When acetic acid adsorbed on fluorinated monoclinic ZrO2(001), with 7.5 bridging F per nm² (associative (non-dissociative) adsorption at 0.93 nm⁻²) is calculated with r2SCAN+rVV10, the d_min(O_ads-Zr_surf) is 2.22 angstrom, the shortest O-H···O hydrogen bond length, from the adsorbate's H to the acceptor is 1.50 angstrom, the largest Δr(O–H) upon adsorption is 0.067 angstrom, the largest Δr(C–O) upon adsorption is -0.065 angstrom and the largest change in C–C bond distance upon adsorption is -0.009 angstrom.